Calculated properties

With RPBE on r2SCAN geometries, we obtain for Fe in solid solution in NiSi₂ in Fm3̄m (Δμ_i ≤ 0 and vacancy E_f ≥ 0 as the only bounds on the rich limits, no limits from other compounds) (remark: not checked against measurements) a Q_int (equilibrium, Ni-rich, from the most stable site) of 3.93 eV and a Q_int (equilibrium, Si-rich, from the most stable site) of 4.87 eV.
Calculations on Al in solid solution in Ni₃Si in Pm3̄m (Δμ_i ≤ 0 and vacancy E_f ≥ 0 as the only bounds on the rich limits, no limits from other compounds) with DFT-r2SCAN (remark: not checked against measurements; a lower, disordered structure isn't counted; this route is in doubt) yield a Q_int (equilibrium, Ni-rich, from the most stable site) of 5.84 eV and a Q_int (equilibrium, Si-rich, from the most stable site) of 5.22 eV.
Calculations on Ag in solid solution in Nb in Im3̄m with DFT-r2SCAN (remark: this method missed its lab check) yield an equilibrium interstitial diffusion activation energy Q, measured from its lowest-energy site of 3.79 eV.
With DFT-r2SCAN, we obtain for Ag in solid solution in Pd₂Si in P6̄2m (Δμ_i ≤ 0 and vacancy E_f ≥ 0 as the only bounds on the rich limits, no limits from other compounds) (remark: not checked against measurements; this route is in doubt) a Q_int (equilibrium, Pd-rich, from the most stable site) of 4.44 eV and a Q_int (equilibrium, Si-rich, from the most stable site) of 4.21 eV.
With DFT-r2SCAN, we obtain for V in solid solution in TiSi₂ in Cmcm (Δμ_i ≤ 0 and vacancy E_f ≥ 0 as the only bounds on the rich limits, no limits from other compounds) (remark: not checked against measurements) a Q_int (equilibrium, Ti-rich, from the most stable site) of 5.13 eV and a Q_int (equilibrium, Si-rich, from the most stable site) of 5.63 eV.
With RPBE on r2SCAN geometries, we obtain for In in solid solution in HfC in Fm3̄m (Δμ_i ≤ 0 and vacancy E_f ≥ 0 as the only bounds on the rich limits, no limits from other compounds) (remark: not checked against measurements) a Q_int (equilibrium, Hf-rich, from the most stable site) of 7.44 eV and a Q_int (equilibrium, C-rich, from the most stable site) of 8.57 eV.
Calculations on Os in solid solution in Mo₃Si in Pm3̄n (Δμ_i ≤ 0 and vacancy E_f ≥ 0 as the only bounds on the rich limits, no limits from other compounds) with RPBE on r2SCAN geometries (remark: not checked against measurements; a lower, disordered structure isn't counted; this route is in doubt) yield a Q_int (equilibrium, Mo-rich, from the most stable site) of 7.17 eV and a Q_int (equilibrium, Si-rich, from the most stable site) of 7.19 eV.
Calculations on Na in solid solution in Mo₂C in Pbcn (Δμ_i ≤ 0 and vacancy E_f ≥ 0 as the only bounds on the rich limits, no limits from other compounds) with DFT-r2SCAN (remark: not checked against measurements) yield a Q_int (equilibrium, Mo-rich, from the most stable site) of 4.86 eV and a Q_int (equilibrium, C-rich, from the most stable site) of 5.11 eV.
With DFT-r2SCAN, we obtain for Mg in solid solution in HfB₂ in P6/mmm (Δμ_i ≤ 0 and vacancy E_f ≥ 0 as the only bounds on the rich limits, no limits from other compounds) (remark: not checked against measurements; may not be converged with the cell's size; this route is in doubt) a Q_int (equilibrium, Hf-rich, from the most stable site) of 11.34 eV and a Q_int (equilibrium, B-rich, from the most stable site) of 14.55 eV.
With RPBE on r2SCAN geometries, we obtain for Pd in solid solution in CoSi₂ in Fm3̄m (Δμ_i ≤ 0 and vacancy E_f ≥ 0 as the only bounds on the rich limits, no limits from other compounds) (remark: not checked against measurements; this route is in doubt) a Q_int (equilibrium, Co-rich, from the most stable site) of 2.55 eV and a Q_int (equilibrium, Si-rich, from the most stable site) of 3.17 eV.
Calculations on Sb in solid solution in IrO₂ in P4₂/mnm (Δμ_i ≤ 0 and vacancy E_f ≥ 0 as the only bounds on the rich limits, no limits from other compounds) with PBEsol on r2SCAN geometries (remark: not checked against measurements; this route is in doubt) yield a Q_int (equilibrium, Ir-rich, from the most stable site) of 6.88 eV and a Q_int (equilibrium, O-rich, from the most stable site) of 9.53 eV.
Calculations on Zn in solid solution in NbSi₂ in P6₂22 (Δμ_i ≤ 0 and vacancy E_f ≥ 0 as the only bounds on the rich limits, no limits from other compounds) with DFT-r2SCAN (remark: not checked against measurements) yield a Q_int (equilibrium, Nb-rich, from the most stable site) of 4.00 eV and a Q_int (equilibrium, Si-rich, from the most stable site) of 3.20 eV.
Calculations on dissolved Pt in Nb4N3 in I4/mmm (rich limits set by the pure elements or spontaneous vacancies, ignoring other compounds) with RPBE on r2SCAN geometries (remark: not checked against measurements) yield a Q_int (equilibrium, Nb-rich, from the most stable site) of 4.39 eV and a Q_int (equilibrium, N-rich, from the most stable site) of 5.76 eV.
Calculations on dissolved Mn in RuSi in Pm-3m (rich limits set by the pure elements or spontaneous vacancies, ignoring other compounds) with RPBE on r2SCAN geometries (remark: not checked against measurements) yield a Q_int (equilibrium, Ru-rich, from the most stable site) of 6.15 eV and a Q_int (equilibrium, Si-rich, from the most stable site) of 6.62 eV.
With RPBE on r2SCAN geometries, we obtain for Sb in solid solution in Ta₂N in P3̄1m (Δμ_i ≤ 0 and vacancy E_f ≥ 0 as the only bounds on the rich limits, no limits from other compounds) (remark: not checked against measurements) a Q_int (equilibrium, Ta-rich, from the most stable site) of 5.76 eV and a Q_int (equilibrium, N-rich, from the most stable site) of 6.94 eV.
Calculations on Ga in solid solution in TiB₂ in P6/mmm (Δμ_i ≤ 0 and vacancy E_f ≥ 0 as the only bounds on the rich limits, no limits from other compounds) with PBEsol on r2SCAN geometries (remark: not checked against measurements; may not be converged with the cell's size; this route is in doubt) yield a Q_int (equilibrium, Ti-rich, from the most stable site) of 9.57 eV and a Q_int (equilibrium, B-rich, from the most stable site) of 9.87 eV.